Within EAM (force field), TiMoAl [P3m1] is found to have a min. optical phonon freq. at Γ (imag. as negative) of 68.33 1/cm. Within PET-MAD-S 1.6+D3(BJ) (machine-learned potential), trigonal ordered In0.75Ga0.25Se [P3m1, No. 156] (-0.75% strain applied along the [1-100] axis) is found to have an average volume per atom of 28 A^3/atom.